Na2AgSb (Cmcm), temperature: 300 by Boltzmann equation in r²SCAN+rVV10 → mean lattice thermal conductivity at 300 K by the Boltzmann equation in r2SCAN 1.40 W/(m K), lattice thermal conductivity in its worst direction at 300 K by the Boltzmann equation in r2SCAN 1.12 W/(m K), ratio of the best direction's lattice thermal conductivity to the worst's at 300 K by the Boltzmann equation in r2SCAN 1.67, mean width of the phonons, as a share of their frequency, at 300 K by the Boltzmann equation in r2SCAN 3.77 %, share of the lattice thermal conductivity that is tunnelling between modes at 300 K by the Boltzmann equation in r2SCAN 8.33 %
Ru$_2$ZrSi (ruthenium zirconium silicide) (Fm$\bar{3}$m, no. 225), temperature: 300 by Boltzmann equation in r²SCAN → mean lattice thermal conductivity at 300 K by the Boltzmann equation in r2SCAN 16.25 W/(m K), lattice thermal conductivity in its worst direction at 300 K by the Boltzmann equation in r2SCAN 16.25 W/(m K), ratio of the best direction's lattice thermal conductivity to the worst's at 300 K by the Boltzmann equation in r2SCAN 1.00, mean width of the phonons, as a share of their frequency, at 300 K by the Boltzmann equation in r2SCAN 0.60 %, share of the lattice thermal conductivity that is tunnelling between modes at 300 K by the Boltzmann equation in r2SCAN 1.00 %
As$_3$Cd$_5$LiSe (Ibca, no. 73), temperature: 300 by Boltzmann equation in r²SCAN+rVV10 → mean lattice thermal conductivity at 300 K by the Boltzmann equation in r2SCAN 0.49 W/(m K), lattice thermal conductivity in its worst direction at 300 K by the Boltzmann equation in r2SCAN 0.42 W/(m K), ratio of the best direction's lattice thermal conductivity to the worst's at 300 K by the Boltzmann equation in r2SCAN 1.34, mean width of the phonons, as a share of their frequency, in r2SCAN with dispersion forces at 300 K 6.4 %, share of the lattice thermal conductivity that is tunnelling between modes in r2SCAN with dispersion forces at 300 K 48 %
SSeTl$_2$ (P4/mbm, no. 127), temperature: 300 by Boltzmann equation in r²SCAN+rVV10 → mean lattice thermal conductivity at 300 K by the Boltzmann equation in r2SCAN 0.56 W/(m K), lattice thermal conductivity in its worst direction at 300 K by the Boltzmann equation in r2SCAN 0.34 W/(m K), ratio of the best direction's lattice thermal conductivity to the worst's at 300 K by the Boltzmann equation in r2SCAN 2.97, mean width of the phonons, as a share of their frequency, at 300 K by the Boltzmann equation in r2SCAN 7.57 %, share of the lattice thermal conductivity that is tunnelling between modes at 300 K by the Boltzmann equation in r2SCAN 20.41 %